Simulation summary

Compound  Case  Method  Remark  Overall reaction energy per atom removed [eV]
fluorinated α-Al₂O₃(0001) with 15.3 F/nm²  reaction Al* + 3 F* + 2 Hacnac(g) → Al vacancy + AlF(acnac)2(g) + 2 HF(g) (acnac = 4-iminopent-2-en-2-olate) at a top Al atom (originally bonded to 3 O and 3 F), periodic surface cell, 1.37 nm² in area  RPBE//r2SCAN+rVV10  r2SCAN+rVV10 missed its lab check on which materials etch  2.14